When oxygen vacancy with 2 incorporated hydrogen atoms near the interface of amorphous Al2O3 on amorphous SiO2 (2.6 Å into the a-Al2O3 from interface 1) is calculated with hybrid DFT (HSE06) (remark: one site in one model; the passivant doesn't stay bonded at the defect), the net spin moment (charge state +2) is 0.00 μB.